DFT results

When the reaction HCl(g) → HCl(surface, split or whole) on HCl-modified GaN(0001) (1.0 HCl adsorbed per nm², top Ga initially 75% NH$_{2}$-capped and 25% NH$_{3}$-capped) (1.05 nm^2 surface supercell) is calculated with HSE06//r²SCAN+rVV10 (remark: not checked against measurements; a rebuilt layer, which a real surface needn't reach; the polar slab has an unscreened field), the mean reaction energy (from zero up to this coverage) is -1.39 eV.
We ran r²SCAN+rVV10 on the reaction HCl(g) → HCl(surface, split or whole) on α-quartz SiO2(10-10) with 7.6 vicinal silanols per nm², after adsorbing 6.1 HCl per nm² (1.31 nm^2 surface supercell) (remark: not checked against measurements) and found that its mean reaction energy (from zero up to this coverage) is -0.42 eV and its mean reaction energy (from 4.6 per nm² up to this coverage) is -0.34 eV.
We ran r²SCAN+rVV10 on the reaction H2O(g) → O(surface) + H2(g) on Ge(100)-(2×1) + 1 H per dimer atom + 3.1 O/nm² (1.28 nm^2 surface supercell) (remark: this method missed its lab check on metals; a rebuilt layer, which a real surface needn't reach) and found that its mean reaction energy (from zero up to this coverage) is -0.18 eV.
We ran rev-vdW-DF2//r²SCAN+rVV10 on the reaction 1/2 Cl2(g) → Cl(surface) on initially clean diamond(100)-(2×1) with symmetric dimers after adsorption of 15.8 Cl atoms per nm² (1.01 nm^2 surface supercell) (remark: r2SCAN+rVV10 missed its lab check on metals; a rebuilt layer, which a real surface needn't reach; r2SCAN+rVV10's magnetism here may be an artefact) and found that its mean reaction energy (from zero up to this coverage) is -0.91 eV and its mean reaction energy (from 11.9 per nm² up to this coverage) is 0.21 eV.
We ran r²SCAN+rVV10 on the reaction OH(surface) + 1/2 F2(g) → F(surface) + 1/2 O2(g) + 1/2 H2(g) on Si(111), with one OH on each top Si atom, after replacing 2.6 OH per nm² by F (1.15 nm² cell) (remark: this method missed its lab check on metals) and found that its mean reaction energy (from zero up to this coverage) is -0.66 eV.
We ran RPBE//r²SCAN+rVV10 on the reaction 1/2 Cl2(g) → Cl(surface) on Cl/InP(110) with 4.1 Cl atoms nm⁻² adsorbed on the originally clean surface (1.47 nm^2 surface supercell) (remark: r2SCAN+rVV10 missed its lab check on metals; a rebuilt layer, which a real surface needn't reach) and found that its mean reaction energy (from 2.7 per nm² up to this coverage) is -1.53 eV.